Calculations on EuTiV2O8 in C2, No. 5 with DFT-r2SCAN yield an average Eu Bader charge of 1.88 e, an average Ti Bader charge of 2.37 e, an average V Bader charge of 2.26 e and an average O Bader charge of -1.09 e.
With DFT-r2SCAN, we obtain for Cs2CdSn in Cmcm, No. 63 an average Cs Bader charge of 0.67 e, an average Cd Bader charge of -0.30 e and an average Sn Bader charge of -1.05 e.